[r2SCAN meta-GGA] defect-free single crystal of face-centered cubic Cu, stretched perpendicular to the (22-1) plane at 0 K, zero lateral and shear strain, smallest unit cell, which cannot slip, positive values tensile: normal stress at 30% strain = 22.4 GPa, normal stress at 33% strain = 21.5 GPa
[r2SCAN meta-GGA] a perfect crystal of fluorite NiSi2, pulled normal to (111) at 0 K with the lateral lattice held and no shear, in its smallest cell, which allows no slip, tension positive: normal stress at 36% strain = 28.9 GPa, normal stress at 39% strain = 29.1 GPa, normal stress at 40.5% strain = 29.1 GPa, normal stress at 41.25% strain = 29.1 GPa, normal stress at 42% strain = 29.0 GPa, normal stress at 45% strain = 28.6 GPa